DFT results

the gas-phase dissociative ionization e⁻ + AlF3(C2H4) → AlF3⁺ + C2H4 + 2 e⁻ was studied in r²SCAN-D4//ωB97X-D3(BJ) (remark: not checked against measurements), where its thermochemical threshold at 0 K equals 14.52 eV.
Within harmonic transition-state theory on rev-vdW-DF2, AlH(CH3)2Cl* dissociation into AlH(CH3)Cl* and CH3* on the Al/Sc-terminated Al3Sc(111) surface (remark: this method missed its lab check on barriers) is found to have a log10 k_fwd (s⁻¹) at 200 °C of 2.7, a log10 k_fwd (s⁻¹) at 300 °C of 4.3, a log10 k_fwd (s⁻¹) at 400 °C of 5.5 and a 300 °C reverse rate constant per site at unit coverages, log10(k/s⁻¹) of 5.1.
Within RPBE//rev-vdW-DF2, CHCHCC* → CHCHC* + C* on the Mo/N-terminated β-Mo2N(001) surface (remark: a much lower path may exist) is found to have an activation barrier relative to the adsorbed reactant of 1.32 eV.
Within RPBE//rev-vdW-DF2, HCOO* on Co(0001) (remark: the same calculation in rev-vdW-DF2 missed its lab check) is found to have an E_form (ref. H2O(g), CH4(g), H2(g)) of 1.88 eV.
Within DFT (PBEsol), a rock-salt MgO supercell with 1 of its 16 Mg atoms replaced by Be ((111) film at -2% biaxial strain, space group Cm, pseudocubic axes a ≤ b ≤ c, single domain at 0 K and fixed strain) (remark: the same calculation in r2SCAN+rVV10 missed its lab check; r2SCAN+rVV10 misses the rise in permittivity seen in real (Be,Mg)O films) is found to have an average total (electronic + ionic) dielectric constant of 9.94, a static ε_r perpendicular to the film surface of 10.6, an a-axis static dielectric constant of 9.86, a static dielectric tensor component ε_bb of 9.86 and a static ε_r along c of 10.1.
A surface Co atom (bonded to 7 Si, and to As of the adsorbate; 0.4 Å below the adsorbate-free surface's top heavy atom) beside intact adsorbed AsH3 on uncovered (111) face of CoSi2 with a terminal silicon–cobalt–silicon trilayer (surface concentration Γ = 0.91 nm⁻²) was studied in RPBE ΔSCF on r²SCAN+rVV10 geometries (remark: its lab check passed, but had no case like this; its calibration, in a metal, may not carry over), where its binding energy of the Co 2p3/2 photoemission line (zero at the Fermi level, calibrated using one measured line) equals 778.52 eV.
the gas-phase dissociation MnCl → Mn + Cl was studied in ωB97M-V//ωB97X-D3(BJ) (remark: not checked against measurements), where its bond cleavage energy at 0 K equals 3.33 eV.
Within PBE0-D3(BJ)//ωB97X-D3(BJ), gas-phase SiH4 activation by RhCl3 through oxidative addition to yield RhH(SiH3)Cl3 (remark: the same calculation in ωB97M-V missed its lab check on activation energies; a ground state's spin is unsure) is found to have an enthalpy of the singlet transition state for step 2 of 2 relative to the separated reactants at 298 K of -59.5 kJ/mol.